First-principles data

- TaVO4 (P21212): r²SCAN+rVV10 net magnetic moment μ 0.0 Bohr magnetons per atom